{"compound": "filled skutterudite Ru4LaAs12", "system": "(100) slab, top layer LaAs4, then 4 As and, on the other side, top layer 4 As, then 4 Ru", "method": "r2SCAN", "average surface energy [J m⁻²]": 1.12, "average of the principal surface stresses (mean of both faces, tension positive) [N/m]": 0.1}